According to DFT (r2SCAN), orthorhombic BiAg$_{2}$F$_{6}$ (Pmn2$_{1}$) has a net spin moment μ$_{S}$ from a spin-orbit calculation of 0.98 μB per formula unit. According to DFT (r2SCAN), the 197Au Mössbauer parameters of trigonal Zn$_{7}$AuPt$_{2}$ (P3m1) has a QS(Au) of 1.50 mm/s, an electric field gradient V$_{zz}$ at Au of 14.1 ×10²¹ V/m² and an electric field gradient asymmetry η at the gold nucleus of 0.00.